4H-SiC, S–O complex (S_{C}–O_{C}), 4H polytype, charge +1, spin 1/2, on the hexagonal site of C and the hexagonal site of C, about C1 symmetry, nucleus: Si with 1 O at 1.81 Å and 3 C at 1.84 to 1.87 Å, with the most spin | DD-PBE0 on HSE06 geometries (remark: probably depends on the cell's size; sensitive to the k-mesh; rough, as it's sensitive to the k-mesh; the isotropic part lacks core polarization) | A_iso(²⁹Si): -14.4 MHz | b(²⁹Si) (A∥ = a + 2b): -11.0 MHz
diamond cubic Si (Fd3̄m, no. 227), Se–Pt complex (Se_{Si}–Pt_{Si}), charge 0, spin 1, about C3v symmetry, nucleus: Si with 4 Si at 2.35 to 2.36 Å, 6.0 Å from the atom with the most spin, mean of 3 alike | DD-PBE0 on HSE06 geometries (remark: the ground state is unsure; sensitive to the k-mesh; the isotropic part lacks core polarization) | A_iso(²⁹Si): -4.86 MHz | b(²⁹Si) (A∥ = a + 2b): -0.94 MHz